DFT results

compound; space group; functional; remark; result
La2O3 (110) (Ia-3) covered by CuAu3 (110) (Pm-3m); -; r²SCAN+rVV10 with HSE06 band edges; this method failed a lab check: a barrier's change between two metals on one substrate; "n-type barrier height 1.89 eV; p-type barrier height 3.02 eV"
I-42d AgGaS2(101) on Pbam PbZrO3(001); -; r²SCAN+rVV10 with HSE06 band edges; -; "valence band offset ΔEv (positive if lower in PbZrO3) 1.13 eV; conduction band offset ΔEc (positive if lower in PbZrO3) -0.135 eV"
Ta3N5 (001) (Cmcm)/TiO2 (101) (I4_1/amd) heterojunction; -; r²SCAN+rVV10 with HSE06 band edges; -; "valence band offset ΔEv (positive if lower in TiO2) 1.87 eV; conduction band offset ΔEc (positive if lower in TiO2) 0.509 eV"
a-Hf2Tm2O7 on a GaN substrate; -; r²SCAN with hybrid band edges; "a learned potential made the glass; this method failed a lab check: barrier for electrons; 4f levels left out"; conduction band discontinuity (barrier for electrons) 1.66 eV
interface of InAsP (P fraction 0.4375) with In0.5625Al0.4375As0.125P0.875 on a (110) InP substrate; -; HSE06+SOC; -; "conduction band offset ΔEc (positive if lower in InAs0.5625P0.4375) 0.535 eV; valence band offset ΔEv (positive if lower in In0.5625Al0.4375As0.125P0.875) 0.417 eV; calculated Eg(InAs0.5625P0.4375) 0.791 eV; calculated Eg(In0.5625Al0.4375As0.125P0.875) 1.74 eV"
GaIn2Se4Tl; I222, no. 23; hybrid DFT (HSE06); -; "p-type Fermi surface complexity factor calculated with the HSE06 hybrid functional 1.7; hole mass mh along the lowest-mass direction with the HSE06 hybrid functional 0.35 m0; HSE06 hole effective mass along the heaviest direction 3.37 m0; smallest HSE06-calculated vertical energy distance from the hole band to the next band near the VB edge 1.18 eV; assured hole Fermi surface complexity factor (HSE06) 1.7; assured valence-band density of states effective mass at the HSE06 level 0.72 m0"
Ca2O3Sc; Immm, no. 71; DFT (r2SCAN); the crystal is unstable; exothermicity of the reaction with Mg(s) 0.75 eV per Mg atom
GaSb (110) (F-43m) with a MgO (100) (Fm-3m) overlayer; -; r²SCAN+rVV10; -; "work of separation 0.274 J/m²; shortest interatomic distance across the interface 3.25 Å; dipole potential step across the interface -0.278 eV"
V3Si/Ge (110); -; DFT (r2SCAN); -; specific interface energy γi 0.843 J/m²
Mg(0001) on SrF2(111) (fluorite structure); -; r²SCAN+rVV10 with HSE06 band edges; -; n-type barrier height 2.16 eV
Au (111) in contact with MgO (110) (rock salt structure); -; r²SCAN+rVV10; -; interlayer distance at the interface 2.43 Å
Sc(0001) on LaOBr(001) (matlockite structure); -; r²SCAN+rVV10 with HSE06 band edges; -; n-type barrier height 0.812 eV